{"compound": "PtN4Cl4", "space_group": "I4/m", "method": "r2SCAN+D4", "magnetic moment [μB per atom]": 0.0}
{"compound": "orthorhombic Ti₂Se₂S", "space_group": "Immm, orthorhombic", "method": "r²SCAN", "remark": "the magnetic order is undecided", "magnetic moment [μB per atom]": 0.0}